DFT results

With r²SCAN+rVV10, we obtain for Ta3VC4 in Pm-3m (remark: doubtful: it includes the strain energy of another functional's geometry) a mixing energy relative to TaC and VC in the Fm3̄m structure of 26.75 meV atom⁻¹.